When Ca/Nb co-substituted Pca2₁ ZrO2 (Ca on 3.12% of cation sites, Nb on 6.25% of cation sites) (fully relaxed (zero stress), one Zr29Nb2CaO64 SQS realization, single ferroelectric domain, Voigt axes 1 ∥ long lattice vector and 3 ∥ P counted from fluorite) is calculated with hybrid DFT (HSE06) (remark: not checked against measurements), the piezoelectric constant e33 is -1.43 C/m², the piezoelectric constant e31 is -2.34 C/m², the piezoelectric constant e32 is -1.90 C/m², the piezoelectric constant e15 is -0.35 C/m² and the piezoelectric constant e24 is 0.71 C/m². When wurtzite Al0.67Sc0.33N with As on 2.08% of the anion sites (stress-free, one quasi-random Al32Sc16N47As cell, single domain) is calculated with DFT-PBEsol (remark: not checked against measurements), the piezoelectric constant e33 is 2.55 C/m², the piezoelectric constant e31 is -0.72 C/m², the piezoelectric constant e15 is -0.25 C/m² and the piezoelectric constant e31,f of a clamped film is -2.36 C/m². We ran hybrid DFT (HSE06) on In/Nb co-substituted Pca2₁ ZrO2 (In on 3.12% of cation sites, Nb on 3.12% of cation sites) (fully relaxed (zero stress), one Zr30InNbO64 SQS realization, single ferroelectric domain, Voigt axes 1 ∥ long lattice vector and 3 ∥ P counted from fluorite) (remark: not checked against measurements) and found that its piezoelectric constant e33 is -1.48 C/m², its piezoelectric constant e31 is -2.37 C/m², its piezoelectric constant e32 is -1.89 C/m², its piezoelectric constant e15 is -0.37 C/m² and its piezoelectric constant e24 is 0.65 C/m². We ran DFT (LDA) on ZrO2 doped with 6.25% Mo (cation-site basis) in the polar orthorhombic Pca2_1 phase, with 3.12% cation vacancies (cation-site basis) as charge compensation (fully relaxed (zero stress), one Zr29Mo2O64 SQS realization, single ferroelectric domain, Voigt axes 1 ∥ long lattice vector and 3 ∥ P counted from fluorite) (remark: not checked against measurements) and found that its piezoelectric constant e33 is -1.70 C/m², its piezoelectric constant e31 is -1.57 C/m², its piezoelectric constant e32 is -1.57 C/m², its piezoelectric constant e15 is -0.22 C/m² and its piezoelectric constant e24 is 0.68 C/m². When polar orthorhombic (Pca21) Hf0.5Zr0.5O2 with Ce on 6.25% of the cation sites ((111) film, -2% biaxial strain, Hf15Zr15Ce2O64 SQS cell, single domain, axis 1 = long axis, axis 3 ∥ P (fluorite reference)) is calculated with DFT (LDA) (remark: not checked against measurements), the piezoelectric constant e33 is -2.17 C/m², the piezoelectric constant e31 is -0.93 C/m², the piezoelectric constant e32 is -1.65 C/m², the piezoelectric constant e15 is -0.04 C/m² and the piezoelectric constant e24 is 0.81 C/m². We ran r2SCAN+rVV10 on Mg-Zr co-doped wurtzite AlN with 16.7% Mg and 16.7% Zr on the cation sites ((0001)-oriented film at -1% biaxial strain, single Al32Mg8Zr8N48 special quasirandom structure, monodomain) (remark: not checked against measurements) and found that its piezoelectric constant e33 is 2.07 C/m², its piezoelectric constant e31 is -0.73 C/m², its piezoelectric constant e15 is -0.39 C/m² and its piezoelectric constant e31,f of a clamped film is -1.71 C/m². We ran DFT (r2SCAN) on polar orthorhombic (space group No. 29) ZrO2 with Al on 6.25% of cation sites, compensating V_O on 1.56% and uncompensated V_O on 1.56% of O sites (fully relaxed (zero stress), one Zr30Al2O62 SQS realization, single ferroelectric domain, Voigt axes 1 ∥ long lattice vector and 3 ∥ P counted from fluorite) (remark: not checked against measurements) and found that its piezoelectric constant e33 is -1.28 C/m², its piezoelectric constant e31 is -1.63 C/m², its piezoelectric constant e32 is -1.65 C/m², its piezoelectric constant e15 is -0.33 C/m² and its piezoelectric constant e24 is 0.92 C/m². When Mg-Zr co-doped wurtzite GaN with 4.17% Mg and 4.17% Zr on the cation sites (stress-free, Ga44Mg2Zr2N48 SQS supercell, one configuration, monodomain) is calculated with DFT (r2SCAN) (remark: not checked against measurements), the piezoelectric constant e33 is 0.90 C/m², the piezoelectric constant e31 is -0.43 C/m², the piezoelectric constant e15 is -0.28 C/m² and the piezoelectric constant e31,f of a clamped film is -0.68 C/m².